Task: estimate the r²SCAN result for CuAl2O4 (Fd-3m).
Answer: fractional change in magnetic moment per fractional change in volume 0.09 and bulk modulus B 207 GPa

Q: What does r²SCAN give for CeFe4Al8 (I4/mmm)?
A: The fractional change in magnetic moment per fractional change in volume is 1.80 and the bulk modulus B is 112 GPa.

Task: estimate the r2SCAN+rVV10 result for MnAsS4 (C2/m).
Answer: fractional change in magnetic moment per fractional change in volume 0.34 and bulk modulus B 29.9 GPa

Task: estimate the r²SCAN result for Zr3TiZn4 (P4/mmm).
Answer: fractional change in magnetic moment per fractional change in volume 15.8 and bulk modulus B 113 GPa

Q: What does r²SCAN give for V2RhPd (P4/mmm)?
A: The fractional change in magnetic moment per fractional change in volume is 5.26 and the bulk modulus B is 192 GPa.

Task: estimate the r²SCAN result for V10Si6N (P-31m).
Answer: fractional change in magnetic moment per fractional change in volume 6.38 and bulk modulus B 213 GPa

Task: estimate the r²SCAN result for Sc6Bi2As (P-62m).
Answer: fractional change in magnetic moment per fractional change in volume 1.42 and bulk modulus B 77.2 GPa

Q: What does r2SCAN+U give for charge-disproportionated calcium ferrate(IV)?
A: The fractional change in magnetic moment per fractional change in volume is 0.27 and the bulk modulus B is 171 GPa.

Q: What does r²SCAN give for AuCr2S4 (Fd-3m)?
A: The fractional change in magnetic moment per fractional change in volume is 0.65 and the bulk modulus B is 96.2 GPa.

Task: estimate the r²SCAN result for Zr3Fe2 (P4/mmm).
Answer: fractional change in magnetic moment per fractional change in volume 2.98 and bulk modulus B 110 GPa

Q: What does r²SCAN give for ZrFe4Ge6 (I-42m)?
A: The fractional change in magnetic moment per fractional change in volume is 7.58 and the bulk modulus B is 121 GPa.

Task: estimate the r²SCAN result for Fe13Ge2 (P-1).
Answer: fractional change in magnetic moment per fractional change in volume 0.71 and bulk modulus B 157 GPa

Task: estimate the r²SCAN result for YBi3Ru4O14 (R-3m).
Answer: fractional change in magnetic moment per fractional change in volume 1.35 and bulk modulus B 192 GPa

Task: estimate the r²SCAN result for ZrTi6Sn4 (R-3m).
Answer: fractional change in magnetic moment per fractional change in volume 2.52 and bulk modulus B 108 GPa

Q: What does r²SCAN give for ScCo2P2 (I4/mmm)?
A: The fractional change in magnetic moment per fractional change in volume is 1.83 and the bulk modulus B is 176 GPa.

Task: estimate the r²SCAN result for MnCo4Al5 (P4/mmm).
Answer: fractional change in magnetic moment per fractional change in volume 3.11 and bulk modulus B 148 GPa